Simulation summary

GGA-PBEsol predicts that trigonal ordered Ba0.5Ca0.5PtGa (P-3m1) has a lowest optical phonon at the zone centre (negative if imaginary) of 61.98 cm⁻¹.